Calculated properties

Calculations on rhombohedral La4CuAl3O12 (lanthanum copper aluminum oxide) (R-3, no. 148) with HSE06 hybrid DFT yield a theoretical band gap of 2.53 eV.
Calculations on spinel magnesium indium sulfide with HSE06 hybrid DFT yield a theoretical band gap of 2.75 eV.
With HSE06 hybrid DFT, we obtain for monoclinic PbGe12Si11O48 (C2, no. 5) a theoretical band gap of 4.65 eV.
Calculations on triclinic (CO2)5(BCl3) (P1, no. 1) with HSE06 hybrid DFT yield a theoretical band gap of 6.62 eV.
With r²SCAN+U, we obtain for trigonal AgCo7Au8O16 (silver cobalt gold oxide) (P-3m1, no. 164) a theoretical band gap of 0.00 eV.
Calculations on hexagonal HfAl4C4 (hafnium aluminum carbide) (P-6m2, no. 187) with HSE06 hybrid DFT yield a theoretical band gap of 0.00 eV.
With HSE06 hybrid DFT, we obtain for rhombohedral Ag15Hg2Al15O32 (silver mercury aluminum oxide) (R-3m, no. 166) a theoretical band gap of 2.33 eV.
Calculations on triclinic Cs7GeAs7S15 (P1, no. 1) with an optimally tuned hybrid with spin-orbit coupling yield a theoretical band gap of 3.47 eV.